First-principles data

Calculations on ZnMgO<sub>2</sub> (R-3m, no. 166) (-1.2% uniaxial deformation along [0001]) with GW (G0W0@PBE) yield a theoretical VBM–CBM gap of 4.27 eV. Experimentally, Mg0.5Zn0.5O (alloy) has a band gap of 4.5 eV (film). With DFT-r2SCAN, we obtain for Sn<sub>2</sub>Ag<sub>3</sub>Co<sub>3</sub> (Pmm2, no. 25) (remark: doubtful: it includes the strain energy of another functional's geometry) an E<sub>f</sub> of 0.28 eV atom⁻¹. Calculations on Ca<sub>2</sub>N (R-3m, no. 166) with r2SCAN+D3(BJ) yield a theoretical VBM–CBM gap of 0.00 eV. With DFT-PBEsol, we obtain for Mn<sub>2</sub>IrBa<sub>3</sub>O<sub>9</sub> (R3m, no. 160) a magnetic moment per atom of 0.07 μ_B/atom. Calculations on FeTiCa<sub>2</sub>O<sub>6</sub> (P4/mmm, no. 123) with PET-OMat-S (machine-learned potential) yield a modulus of rigidity (Hill average) of 90.00 GPa, a Young's modulus E in the Hill approximation of 225.7 GPa, a c<sub>11</sub> of 292.0 GPa, a c<sub>12</sub> of 91.76 GPa, a c<sub>13</sub> of 87.07 GPa and a c<sub>33</sub> of 260.5 GPa. Calculations on Ga<sub>2</sub>IrMn (P4/mmm, no. 123) (+0.5% uniaxial deformation along [100]) with PET-OMat-S (machine-learned potential) yield a volume of 14.1 A^3/atom. Calculations on Li<sub>2</sub>NaO<sub>3</sub> (Amm2, no. 38) with HSE06@PBE yield a theoretical VBM–CBM gap of 4.18 eV. With DFT-PBE, we obtain for In<sub>4</sub>Ni (Ccce, no. 68) (biaxially strained by +1% in the (001) plane) a volume of 24.1 A^3/atom. Calculations on Al<sub>8</sub>Pt<sub>3</sub>Ti (C222, no. 21) with DFT-PBEsol yield a volume of 16.5 A^3/atom. With DFT (LDA), we obtain for Bi<sub>2</sub>SbGaTe<sub>6</sub> (Cm, no. 8) (remark: doubtful) a near-Fermi-level density of states (DOS, window half-width ≈ 0.2 eV) of 0.140 states/eV per atom. Calculations on YOBiS<sub>2</sub> (P4/nmm, no. 129) with PBE+D3(BJ) yield a mass density of 5.964 g/cm^3, a ⟨d<sub>NN</sub>⟩ of 2.463 Å, a cell parameter a of 3.895 Å, a cell length c of 13.87 Å and an average distance from the Y site to its 4 nearest neighbors of 2.246 Å. Calculations on a sheet of WSSe (biaxial in-plane strain ε = +1.6%) with Stillinger-Weber (force field) yield a strain energy of 7.030 meV/atom and a mean in-plane stress (σ<sub>xx</sub> + σ<sub>yy</sub>)/2 (negative in compression) of 2.276 N/m. With HSE06@PBE, we obtain for Mo<sub>3</sub>WSe<sub>5</sub>Te<sub>3</sub> (P3m1, no. 156) (under 8 GPa pressure) a theoretical VBM–CBM gap of 0.58 eV. Calculations on NbAlPb<sub>2</sub>O<sub>6</sub> (P4/mmm, no. 123) (biaxially strained by +1% in the (001) plane) with DFT (LDA) yield a volume of 12.0 A^3/atom. With PET-OMat-S (machine-learned potential), we obtain for SnRbCsBr<sub>6</sub> (F-43m, no. 216) a compression modulus of 8 GPa. Calculations on NiCoSi<sub>2</sub> (Pmn2<sub>1</sub>, no. 31) (biaxially strained by +1% in the (001) plane) with GFN1-xTB (tight binding) yield a volume of 12.9 A^3/atom.